Within r2SCAN, with HSE06's ε∞, Ac3CoO6 in Cmc21 is found to have a highest vibration at Γ, with the longitudinal shift of 645 cm⁻¹.